Crystal & Space group & System & Theory & Remark & Heat of formation [eV atom⁻¹] \\
\hline
Zn4SnSiO8 & C2/m & - & SevenNet-0 (machine-learned potential) & - & -1.7 \\
wurtzite BeTe & P6$_3$mc & - & PBEsol & - & -0.3 \\
In$_7$N$_8$Y & P4/mmm & - & PET-OMat-S (machine-learned potential) & - & 0.0 \\
Ba2PbSb2 & Cmc21 & - & r²SCAN+D3(BJ) & doubtful: it includes the strain energy of another functional's geometry & -1.0 \\
Ge$_4$S$_3$Se & Cmmm & - & PBEsol & - & -0.3 \\
BrF$_6$Rb$_2$Te & Fm$\bar{3}$m & - & SevenNet-0 (machine-learned potential) & - & -2.1 \\
Co$_2$Fe$_3$Ni & P$\bar{3}$m1 & - & PBE & doubtful: it includes the strain energy of another functional's geometry & 0.0 \\
Re$_3$V & Cmmm & - & PBEsol & - & 0.0 \\
BaCaHf$_2$O$_6$ & Amm2 & - & PBE & doubtful: it includes the strain energy of another functional's geometry & -3.2 \\
Co$_3$Ge$_2$SiTi$_3$ & P$\bar{6}$ & - & LAK & doubtful: it includes the strain energy of another functional's geometry & -0.5 \\
AgGaSSe & I2$_1$2$_1$2$_1$ & - & SevenNet-0 (machine-learned potential) & - & -0.5 \\
GaAlNSb & P3m1 & - & PBE & - & -0.2 \\
Al$_4$Pt$_3$ & C2/m & - & PBE & doubtful: it includes the strain energy of another functional's geometry & -0.7 \\
C$_4$Co$_2$Nd$_2$Os$_3$ & Pbam & - & PBE & - & 0.5 \\
Zr3Si3N8 & Imm2 & - & optB88-vdW & doubtful: it includes the strain energy of another functional's geometry & -1.2 \\
Be$_3$CoO$_4$ & I$\bar{4}$2m & - & r²SCAN+rVV10 & - & -2.4 \\
Ba2ZrNbO6 & P4/mmm & - & MACE-MPA-0 (machine-learned potential) & - & -3.1 \\
Rb2VCS & P-6m2 & - & PET-OMat-S (machine-learned potential) & - & 0.3 \\
Ba$_2$Br$_3$Cl$_3$Cs$_2$ & P$\bar{4}$m2 & - & PBE+D3 & doubtful: it includes the strain energy of another functional's geometry & -2.4 \\
C$_2$CoTa$_2$ & P4/mnc & - & PBE & - & 0.0 \\
Fe$_5$Mo$_3$ & Im$\bar{3}$m & - & PBE & - & 0.2 \\
MoSe$_4$W & - & nanosheet & PW91 & doubtful: it includes the strain energy of another functional's geometry & -0.5 \\
Zr8C3N5 & C2/m & C2/m order with 46% unlike pairs & r²SCAN+rVV10 & - & -1.7 \\
Al$_3$Ni$_3$YZr$_2$ & Cm & - & PET-OMat-S (machine-learned potential) & - & -0.6 \\